With rev-vdW-DF2, we obtain for the reaction Ru(EtCp)(dmpd)* → Ru(EtCp)* + dmpd* on Ru(10-15) precovered with 1.2 dmpd per nm² (1.69 nm² cell, dmpd: 2,4-dimethylpentadienyl) a breaking Ru-C bond distance at the TS of 2.52 Å, a rigid-slab imaginary frequency at the first-order saddle point, given as a positive number of 160 cm^-1, a net QTAIM charge on the adsorbate in the transition state of -0.59 e and a zero-point energy correction to the forward activation energy of -0.01 eV.